DFT results

Calculations on TaCo<sub>2</sub> (space group #227) (under biaxial strain of +1% in the (111) plane) with PBE yield a density of states within about 0.2 eV of the Fermi level of 1.421 states/eV per atom, a spin polarisation near the Fermi level of -16.60 % and a largest spin moment on one atom of 0.333 μB.